First-principles data

## amorphous SiO$_2$ with 4.1 OH per 100 Å² of surface, reaction O-H* + AlEt3 → O-AlEt2* + C2H6 (AlEt3 = triethylaluminium), 1.45 nm² supercell, gas pressure 10 Pa
transition-state theory on ωB97M-V//r2SCAN+rVV10 results
remark: r2SCAN+rVV10 missed its lab check on sticking probabilities; one patch of a glass that a learned potential made; the slab has a lower form
log10(r$_{net}$ / s⁻¹) per site at 150 °C, competing reactions neglected: 4.4
log10(r$_{net}$ / s⁻¹) per site at 250 °C, competing reactions neglected: 4.3
log10(r$_{net}$ / s⁻¹) per site at 350 °C, competing reactions neglected: 4.2
log10(r$_{net}$ / s⁻¹) per site at 450 °C, competing reactions neglected: 3.7